First-principles data

| crystal | symmetry | method | remark | maximum zone-center phonon frequency (no LO-TO splitting) [1/cm] |
|---|---|---|---|---|
| SnCu3 | P6_3/mmc, no. 194 | MACE-MPA-0 (machine-learned potential) | without LO-TO splitting | 194 |
| HfGe | Fm-3m, no. 225 | MACE-MPA-0 (machine-learned potential) | without LO-TO splitting | 162 |
| Pb2OF5 | C2/m | GGA-PBE | doubtful; without LO-TO splitting | 585 |
| ordered LiTa0.5Nb0.5O3 | Amm2, no. 38 | GGA-PBEsol | without LO-TO splitting | 879 |